Ru2RhCo (space group Pmm2), +2% biaxial strain parallel to (001) / DFT (PBEsol) / theoretical electronic band gap: 0.00 eV
AuSn2Bi2 (space group C222) / PBEsol+D3(BJ) (remark: doubtful: it includes the strain energy of another functional's geometry) / formation enthalpy: -0.04 eV/atom
KLaHfTiO6 (space group F-43m), pressurized to 8 GPa / DFT (PBEsol) / V/N: 12.2 Å^3/atom
cubic perovskite BaMoO3 (space group Pm-3m) / PBE+SOC / theoretical electronic band gap: 0.00 eV
Hg3STe2 (space group P3m1), -0.75% uniaxial strain along [0001] / DFT (PBEsol) / E(ε) − E(0): 0.310 meV per atom / uniaxial stress (tension positive): -0.422 GPa
LiAlGe (space group F-43m) / r2SCAN meta-GGA / K0: 62 GPa
In2SeS (space group P-6m2), +0.75% biaxial strain parallel to (0001) / PBE+D3(BJ) / a-axis length: 3.986 Å / cell parameter along the c axis: 16.39 Å / calculated density: 5.017 g/cm^3 / mean nearest-neighbour (NN) spacing: 2.604 Å / min. S–1NN distance: 2.560 Å / longest S–X distance (X = first-shell neighbor): 2.560 Å
Ta3Nb5N8 (space group P3m1), [0001] axis strained uniaxially by +1% / r2SCAN meta-GGA / electronic DOS in a window of about ±0.4 eV centered on the Fermi energy: 0.073 states/eV per atom / E(ε) − E(0): 2.488 meV per atom / uniaxial stress (tension positive): 7.631 GPa